Computed values

Compound & Space group & System & Method & Result \\
\hline
LaTiAl2O6 & P-3m1 & - & HSE06 hybrid DFT & net magnetic moment 0.10 μB/atom \\
Y2H2BrI3 & P-6m2 & ordered, space group P3m1, 15% unlike pairs & GLLB-SC & hole mass (harmonic mean over directions) 1.290 m_e \\
quaternary Heusler CrFeCoGe & F-43m & - & PBEsol+SOC & density of states within about 0.2 eV of the Fermi level 0.755 states/eV per atom; largest spin moment on one atom 1.721 μB; largest orbital moment on one atom, in size 0.030 μB \\
CuCd2GaS4 & I-42m & -1% uniaxial strain parallel to [001] & GLLB-SC & hole mass (harmonic mean over directions) 0.846 m_e \\
Tl2H4AsPO8 & C2 & - & DD-r2SCANH & calculated smallest direct gap 7.139 eV \\
CS2 & P42/mnm & at 1.5 GPa & mBJ & calculated smallest direct gap 3.147 eV \\
ScHSSe & Cmc21 & - & DFT-LDA & calculated band gap 0.81 eV \\
ordered Ge1.5Si1.5N4 & R3 & (0001) plane strained biaxially by -1.5% & G0W0+BSE & refractive index at 589 nm with excitons 2.235 \\